Computed values

When K2Hg7 (P-3m1) (r2SCAN structure) is calculated with r²SCAN+SOC, the product ρλ of resistivity and mean free path (constant mean free path, along a) is 23.9 ×10⁻¹⁶ Ω m², the product ρλ of resistivity and mean free path (constant mean free path, along c) is 24.5 ×10⁻¹⁶ Ω m² and the product ρλ of resistivity and mean free path (constant mean free path, from the conductivity's mean over directions) is 24.1 ×10⁻¹⁶ Ω m².
When HfCo2Si2 (I4/mmm) (r2SCAN structure) is calculated with r²SCAN+SOC, the product ρλ of resistivity and mean free path (constant mean free path, along a) is 17.2 ×10⁻¹⁶ Ω m², the product ρλ of resistivity and mean free path (constant mean free path, along c) is 8.58 ×10⁻¹⁶ Ω m² and the product ρλ of resistivity and mean free path (constant mean free path, from the conductivity's mean over directions) is 12.9 ×10⁻¹⁶ Ω m².
When tetragonal lanthanum dicarbide (#139) (r2SCAN structure) is calculated with r2SCAN meta-GGA, the product ρλ of resistivity and mean free path (constant mean free path, along a) is 14.9 ×10⁻¹⁶ Ω m², the product ρλ of resistivity and mean free path (constant mean free path, along c) is 9.66 ×10⁻¹⁶ Ω m² and the product ρλ of resistivity and mean free path (constant mean free path, from the conductivity's mean over directions) is 12.6 ×10⁻¹⁶ Ω m².
When LuRu (#221) (r2SCAN structure) is calculated with DFT (PBEsol), the product ρλ of resistivity and mean free path (constant mean free path) is 6.60 ×10⁻¹⁶ Ω m².